r²SCAN+rVV10 gives Na₂VO₃ (C2/m) (remark: the magnetic order is undecided) a magnetic moment of 0.17 μB/atom. r²SCAN+D4 predicts that LiBiBr₄ (C2/m) has a magnetic moment of 0.00 μB/atom. PBEsol predicts that Fe₃Co₄Si (I4/mmm) has a magnetic moment of 1.72 μB/atom. HSE06 gives Na2BaSnS4 (I-42m) a magnetic moment of 0.00 μB/atom. r²SCAN+U gives cubic LaCuO₃ a magnetic moment of 0.00 μB/atom. HSE06 predicts that La₂CuInW₄O₁₆ (P1) has a magnetic moment of 0.00 μB/atom. r²SCAN+rVV10 gives Ag2GeTe2Se (Cmc21) a magnetic moment of 0.00 μB/atom. r2SCAN gives Hf2CoCuGe2 (Pmc21) a magnetic moment of 0.00 μB/atom. r2SCAN gives LaGdC₄ (Cmmm) a magnetic moment of 0.00 μB/atom. r²SCAN+rVV10 gives quartz-type BPO4 (P3121) a magnetic moment of 0.00 μB/atom. r²SCANh gives Rb₁₆Li₈Al₈H₄₇Cl (P1) a magnetic moment of 0.00 μB/atom. HSE06 gives Ca₂Bi₂O₅ (P-1) a magnetic moment of 0.00 μB/atom.